| crystal | symmetry | functional | net magnetization [μB/atom] |
|---|---|---|---|
| ordered Cs0.25Li0.75Pt2Al4 | R-3m | r2SCAN | 0.00 |
| CdF2·2H2O | I-4m2 | r²SCAN+D4 | 0.00 |
| NaSrPaZrO6 | Pc | r2SCAN | 0.00 |
| Ru8Al3Ge4Si3 | P4/nmm | r2SCAN | 0.00 |
| CaPd3Be2 | P6/mmm | r2SCAN | 0.00 |
| CdCl2·H2O | P-1 | HSE06+D3 | 0.00 |
| Li12Ge2S5 | R-3m | r2SCAN | 0.00 |
| UPt4Au | F-43m | r2SCAN | 0.00 |
| Rh4CuIn5 | P4/m | r²SCAN+rVV10 | 0.00 |
| YWMoO6 | Pna2_1 | r²SCAN+U+rVV10 | 0.00 |
| KHf2TaN4 | P63mc | r2SCAN | 0.00 |
| HfGeSi | Cmcm | PBEsol | 0.00 |